{"compound": "aqueous [Sn(NH2OH)(H2O)4]²⁺", "system": "square pyramidal, singlet, ligand bound by 1 O on N, protonated at amine N; ligand, in any protonation state: hydroxylamine", "method": "B3LYP-D4/C-PCM with 12 explicit outer waters", "mean bond length from Sn to the ligand's O on N [Å]": 2.249, "d_avg(Sn–OH₂) [angstrom]": 2.539, "hydrogen-bond number N_HB (donor: solute, acceptor: outer waters)": 8, "number of H-bonds accepted from outer-shell waters": 3}